Calculated properties

Crystal	Case	Functional	Remark	Result
H/Si(001)-(2×1), H-covered everywhere but the reaction site	reaction Cl* + H* → HCl(g) (recombinative desorption; both atoms leave one Si atom) with both atoms from the first of two neighbouring top atoms that aren't dimerised (SiH-Cl and SiH-H), periodic surface cell, 2.36 nm²	r²SCAN+rVV10	-	ΔE$_{ZPE}$ of activation -0.12 eV; zero-point energy correction to the reaction energy to the separated products -0.08 eV
amorphous SiO$_{2}$ with a surface OH density of 4.1 nm⁻²	etch step (*O)SiF3 + HCOOH(g) → *OH + SiF3(OCHO)(g) (HCOOH breaking the last Si-O back bond; once the site has reacted with 2 HF), scission of the 1.60 Å bond at the Si with starting bonds Si-F 1.56, 1.57, 1.57 Å and Si-O 1.60 Å, in-plane cell area 1.45 nm²	r²SCAN+rVV10	one patch of a glass that a learned potential made; one site of one small amorphous model; the saddle covers only a later part of the step; the surface is metastable, as it has a lower form	zero-point contribution to the activation barrier measured from the adsorbed reactant -0.03 eV; ZPE correction to E$_{TS}$ (referenced to the separated reactants) 0.02 eV